Q: What does r2SCAN give for Sb (Cmmm)?
A: The mass density is 6.870 g/cm3, the mean nearest-neighbor separation is 3.086 Å, the lattice parameter along the a axis is 4.355 Å, the b lattice parameter is 4.380 Å, the c-axis lattice parameter is 3.086 Å and the smallest separation between any antimony atom and another atom is 3.086 Å.
Experiment gives Sb (hexagonal, R-3m) a density of 6.684 g/cm³ (298 K).

Task: estimate the PBE+D3(BJ) result for In4SSeTe4 (C2/m).
Answer: mass density 6.461 g/cm3, mean nearest-neighbor separation 2.879 Å, lattice parameter along the a axis 18.72 Å, b lattice parameter 4.155 Å, c-axis lattice parameter 7.199 Å and conventional unit cell angle β 97.36 deg

Q: What does PBEsol give for Cs2LiAlI6 (P4/mmm)?
A: The mass density is 4.608 g/cm3, the mean nearest-neighbor separation is 2.994 Å, the lattice parameter along the a axis is 5.746 Å, the c-axis lattice parameter is 11.58 Å and the average Al-site bond length (6 nearest neighbors) is 2.785 Å.

Q: What does PBE give for Heusler Rh2CuSn (Fm-3m) (+2.4% biaxial strain in the (001) plane)?
A: The mass density is 10.54 g/cm3, the mean nearest-neighbor separation is 2.710 Å, the minimum first-shell distance around Rh is 2.710 Å, the longest Rh–neighbour distance in the first coordination sphere is 2.710 Å and the out-of-plane strain normal to (001) is -2.970 %.

Task: estimate the PBEsol result for B1 LaBi.
Answer: mass density 8.205 g/cm3, mean nearest-neighbor separation 3.277 Å, lattice parameter along the a axis 6.555 Å and average Bi-site bond length (6 nearest neighbors) 3.277 Å
In the lab, it shows a = 6.58 Å (NaCl type).

Task: estimate the PBE+D3(BJ) result for AlB3N3Sb (Pmm2).
Answer: mass density 2.565 g/cm3, mean nearest-neighbor separation 1.551 Å, lattice parameter along the a axis 2.627 Å, b lattice parameter 6.711 Å, c-axis lattice parameter 8.196 Å and first-shell ⟨d⟩ at the Sb site 2.337 Å

Task: estimate the PBE result for MoSiC2 (P63mc).
Answer: mass density 5.237 g/cm3, mean nearest-neighbor separation 1.939 Å, lattice parameter along the a axis 3.112 Å, c-axis lattice parameter 11.19 Å and average Mo-site bond length (4 nearest neighbors) 2.057 Å

Q: What does PBEsol give for In2GaAsSb2 (C2/m) (C2 order with 50% unlike pairs)?
A: The mass density is 7.004 g/cm3, the mean nearest-neighbor separation is 2.791 Å, the lattice parameter along the a axis is 7.022 Å, the b lattice parameter is 12.19 Å, the c-axis lattice parameter is 7.218 Å and the conventional unit cell angle β is 108.5 deg.